Calculated properties

With r²SCAN, we obtain for MgCu4Sn-type LaMgNi4 an atomic volume of 15 Å3/atom. With GGA-PBEsol, we obtain for Ni1 Pt3 Si4 (P21/m, #11) a shear modulus G of 82 GPa and an E-modulus of 215 GPa. Calculations on Cs1 Nd1 Te2 (Fd-3m, #227) with vdW-DF-cx yield a mass density of 5.49 g/cm^3 and an E_compound − E_competing phases of 61 meV atom⁻¹. Calculations on Ba3 Cu4 (R-3m, #166) with rev-vdW-DF2 yield a net magnetization of 0.0 μ_B/atom. Calculations on N13 Sc4 Ti20 (C2/m, #12) with r²SCAN yield a K0 of 201 GPa. With HSE, we obtain for Nd2GaAlO6 (P21/c) an atomic volume of 11 Å3/atom. With r2SCAN+rVV10, we obtain for MgInAsTe (P3m1) a mass density of 4.64 g/cm^3, an E_compound − E_competing phases of 36 meV atom⁻¹ and a cohesive energy (E_coh) of 3.17 eV atom⁻¹. With r2SCAN+rVV10, we obtain for Se2 Sn1 Sr1(010) surface (P21/c, #14) an E_vac − E_VBM of 4.1 eV. With r2SCAN+U+rVV10, we obtain for As2 Fe1 O4(210) surface (P42/mbc, #135) a surface energy per unit area of 0.6 J/m2. Calculations on Hf1 Mo1 O6 Ta1 (P42nm, #102) with r2SCAN+U+rVV10 yield a shear modulus G of 91 GPa and an E-modulus of 241 GPa. With r²SCAN, we obtain for Ti6C5Sb (R3m) an elongation of the equilibrium crystal habit of 1, a particle flatness (Wulff model) of 2.19, a relative area of the most exposed facet family in the Wulff construction of 53 %, a weighted surface energy of the Wulff shape of 1.16 J/m2, an energy of formation for a particle 5 nanometres in size of -0.768 eV atom⁻¹ and a sphericity Ψ of the equilibrium particle shape of 0.76. Calculations on Al5 Ni6 Ru1 Si3 (R3m, #160) with r²SCAN yield a ΔEf of -0.6 eV atom⁻¹. Calculations on C5 La3 Nb4 (Immm, #71) with r²SCAN yield a mass density of 6.53 g/cm^3, an E_compound − E_competing phases of 92 meV atom⁻¹, a cohesive energy (E_coh) of 6.72 eV atom⁻¹ and an electronic DOS g(EF) of 0.55 per eV per atom. Calculations on Ge1 Mg3 Se16 Zn12 (I-43m, #217) with r2SCANh yield a ΔEf of -0.9 eV atom⁻¹. With r²SCAN, we obtain for Ge1 S14 Sc2 Zr5 (P-1, #2) a ΔEf of -1.7 eV atom⁻¹. With r2SCAN+rVV10, we obtain for Au1 Nb2 S4 (R-3m, #166) a shear modulus G of 37 GPa and an E-modulus of 92 GPa. With HSE, we obtain for Be1 Cu2 Ge1 Se4 (I-4, #82) a calculated minimum direct band gap of 1.49 eV. Calculations on Ga1 Li1 S2 (P3m1, #156) with r²SCAN yield a mass density of 2.89 g/cm^3, an E_compound − E_competing phases of 163 meV atom⁻¹ and a cohesive energy (E_coh) of 3.61 eV atom⁻¹. In experiments on Ga1 Li1 S2 (Pna21), the density is 2.94 g/cm³ (calculated X-ray density). With r²SCAN, we obtain for Ge1 O4 Pb1 (I41/a, #88) a mass density of 8.42 g/cm^3 and a cohesive energy (E_coh) of 4.34 eV atom⁻¹. With r2SCAN+rVV10, we obtain for Sm4(HO2)(SeO4)4(OH)3·4H2O (P1, #1) (remark: 4f levels left out) a calculated bandgap energy of 3.2 eV. With r2SCAN+rVV10, we obtain for HgCdTe2 (I-42m) a K0 of 18 GPa. Calculations on Ca1 Cu4 Pd1 (F-43m, #216) with r²SCAN yield a net magnetization of 0.0 μ_B/atom. With r²SCAN, we obtain for Hf3 N4 (Pnma, #62) a ΔEf of -1.8 eV atom⁻¹. With r²SCAN, we obtain for CrVS3 (P21/m) a ΔEf of -1.1 eV atom⁻¹.